First-principles data

When lutetium lanthanum scandium silicide (LuLa4Sc3Si4) [C2/m, monoclinic] is calculated with PBE (remark: doubtful: it includes the strain energy of another functional's geometry), the formation energy is -0.59 eV/atom. When SiGe [Pmm2, orthorhombic] is calculated with PBE, the formation energy is 0.03 eV/atom. We ran MACE-MPA-0 (machine-learned potential) on SiGeO4 [P21/c, monoclinic] and found that its formation energy is -2.27 eV/atom. We ran PBEsol on an ultrathin sheet of stannous iodide (SnI2) and found that its formation energy is -0.70 eV/atom.